DFT results

With r2SCAN, we obtain for Ba2Sr3Ca3 (R32) a quadrupole coupling size (Sr) of 12.7 MHz, a highest NQR line (Sr) of 2.11 MHz, a field gradient Vzz (Ca) of 1.00 ×10²¹ V/m², a field gradient's asymmetry (Ca) of 0.57, a quadrupole coupling size (Ca) of 0.990 MHz and a highest NQR line (Ca) of 0.205 MHz.